Tc substituting for Ga in InGaZnO₄ (IGZO) (P2/m) (Ga and Zn ordered in rows, charge +2, spin 1, about Cs symmetry, nucleus: Zn with 4 O at 1.93 to 2.05 Å, 3.29 Å from the atom with the most spin, mean of 2 alike) was studied in DD-PBE0 on HSE06 geometries, where its zinc-67 nuclear quadrupole coupling constant (NQCC) equals 12.8 MHz and its net unpaired spin inside the atomic Voronoi polyhedron equals 0.004 electrons.
the reaction CH3C* → CH3* + C* on Si-terminated TiSi(210) (axes b < c < a) was studied in r2SCAN+rVV10//rev-vdW-DF2 (remark: the same calculation in rev-vdW-DF2 missed its lab check), where its activation energy from the adsorbed reactant equals 2.23 eV.
The step running along the [1-12] direction on the (110) facet of Cu (copper) (Fm-3m) (unreconstructed, monatomic height) was studied in DFT (PBEsol) (remark: not checked against measurements; not resolved from the numerical error), where its step interaction parameter A (E_int/L = A/w² for step length L and terrace width w) equals 2 meV Å.
Within optB88-vdW//rev-vdW-DF2, the dissociation of adsorbed Mo(C₂H₅)I₃ into adsorbed Mo(C₂H₄)I₃ and H on Mo(110) (remark: this method puts whole depositions too far uphill) is found to have a reaction energy at infinite separation of the adsorbed species of -0.60 eV.
gas-phase negative ion formation via e⁻ + SiCl₂(NH₃) → SiCl(NH₃) + Cl⁻ was studied in B2GP-PLYP-D3(BJ)//ωB97X-D3(BJ) (remark: not checked against measurements), where its thermochemical reaction threshold ΔE(0 K) equals 0.89 eV.
amorphous indium gallium oxide (3:1 In:Ga) with one O replaced by F was studied in DD-PBE0 (remark: a learned potential made the glass; not checked against measurements), where its site-to-site spread (1σ) in the reaction energy of filling V_O from ½F₂ (empty q = +2, filled q = +1, EF at the CBM) equals 0.43 eV.
Within optB88-vdW//rev-vdW-DF2, RuO₄ adsorbed on NH-precovered Ru(0001) with 7.9 NH per nm² (lateral cell area: 1.02 nm²) (remark: the same calculation in rev-vdW-DF2 missed its lab check on clean surfaces; the layer rearranges into a higher form than its reference, and a lower one may exist; an adsorbed state may be short-lived; it may split as it lands; a ligand has nearly left the adsorbed molecule) is found to have a weakening of adsorption relative to the clean surface (positive if weaker) of 1.22 eV.
Zn substituting for Al at the Σ3 (112)[1-10] symmetric tilt grain boundary in CsCl-type NiAl (one solute atom per 0.80 nm²) was studied in DFT (PBEsol) (remark: not checked against measurements), where its Δ(2γ_int) per solute atom in the Rice-Wang model, solute at its most stable site on either fracture surface (negative = embrittling) equals -0.12 eV.
the Mo adatom on Mo/Si-terminated A15 Mo3Si(100) (ideal cut, lowest-energy termination) was studied in RPBE (remark: the same calculation in r2SCAN missed its lab check on pure metals' adatoms), where its energy barrier to surface migration in the faster of two mutually perpendicular directions equals 1.53 eV, its activation energy of diffusion, formation plus migration (along the faster of two perpendicular surface axes, stoichiometric crystal at 300 °C) equals 2.80 eV, its hopping barrier in the slower of two perpendicular in-plane directions equals 1.61 eV and its activation energy of diffusion, formation plus migration (along the slower of two perpendicular surface axes, stoichiometric crystal at 300 °C) equals 2.89 eV.
Within transition-state theory on ωB97M-V//r2SCAN+rVV10, the reaction N-H* + AlHMe2 → N-AlHMe* + CH4 (AlHMe2 = hydridodimethylaluminium) on amorphous Si₃N₄ with 4.3 NH₂ and 4.3 NH per 100 Å² of surface (cell footprint 1.16 nm², gas pressure set to 10 Pa) (remark: r2SCAN+rVV10 missed its lab check on sticking probabilities; a higher saddle may lie on the way; its edge-sharing tetrahedra may be unusually reactive; one patch of a glass that a learned potential made; the slab has a lower form; with estimated vibrations) is found to have a base-10 logarithm of the per-site net rate in s⁻¹ at 150 °C, assuming no competing reactions of -2.3, a base-10 logarithm of the per-site net rate in s⁻¹ at 250 °C, assuming no competing reactions of 0.6, a base-10 logarithm of the per-site net rate in s⁻¹ at 350 °C, assuming no competing reactions of 2.2 and a base-10 logarithm of the per-site net rate in s⁻¹ at 450 °C, assuming no competing reactions of 1.9.
the gas-phase reaction Sn(dmamp)2 + HF → SnF(dmamp) + Hdmamp (dmamp: 1-dimethylamino-2-methyl-2-propoxo) was studied in r2SCAN-D4//PBE0-D3(BJ) (remark: not checked against measurements), where its heat of reaction at 298 K (ΔH, negative if exothermic) equals -24.3 kJ/mol.
EtI adsorbed on amorphous HfO2 with 6.7 OH per nm² (molecular adsorbate, areal density 0.84 nm⁻²) was studied in r2SCAN+rVV10 (remark: one small patch, and a learned potential made the glass), where its deformation energy of the surface equals 0.05 eV, its deformation energy of the adsorbate equals 0.00 eV, its interaction energy between the deformed adsorbate and the deformed surface equals -0.89 eV and its E_ads,nl (nonlocal dispersion part of the adsorption energy) equals -0.42 eV.
Within B2GP-PLYP-D3(BJ)//ωB97X-D3(BJ), the gas-phase dissociative ionization e⁻ + SiI(NMe2)3 → Si(NMe2)3 + I⁺ + 2 e⁻ (remark: not checked against measurements) is found to have a thermochemical reaction threshold ΔE(0 K) of 13.87 eV.
Within hybrid DFT (HSE06), Ge substituting for Al in w-aluminum nitride (charge state +1) is found to have a Ge–N distance to the 4 nearest N neighbors of 1.88 Å and a radial force constant kr between Ge and each of its 4 nearest N neighbours of 12.6 eV/Å².
Within r2SCAN+rVV10, polar orthorhombic HfO₂ with Si substituting for 6.25% of the cations ((111) layer biaxially strained by -1%, one Hf₃₀Si₂O₆₄ quasirandom cell, no configurational averaging) is found to have an ECN of Si of 4.8, an average bond distance of Si to its bonded neighbors of 1.751 Å, an ECN of Hf of 6.4, an average bond distance of Hf to its bonded neighbors of 2.111 Å, an ECN of O of 3.1 and an average bond distance of O to its bonded neighbors of 2.068 Å.
Within PBE0-D3(BJ)//ωB97M-V, the gas-phase reaction Hf(MeCp)Et3 → Hf(MeCp)HEt2 + C2H4 (remark: not checked against measurements; the saddle lies below the separated products) is found to have a one-step activation enthalpy at 298 K of 113.5 kJ/mol.